{"compound": "TiCa2O4", "space_group": "P4_2/ncm, tetragonal", "method": "r²SCAN", "calculated density [g/cm3]": 3.68, "E_compound − E_competing phases [meV/atom]": 25, "cohesive energy Ec [eV atom⁻¹]": 6.25}
{"compound": "CrAcO3", "space_group": "Pm-3m, cubic", "method": "r2SCAN+rVV10", "calculated density [g/cm3]": 9.00, "E_compound − E_competing phases [meV/atom]": -188, "cohesive energy Ec [eV atom⁻¹]": 6.49}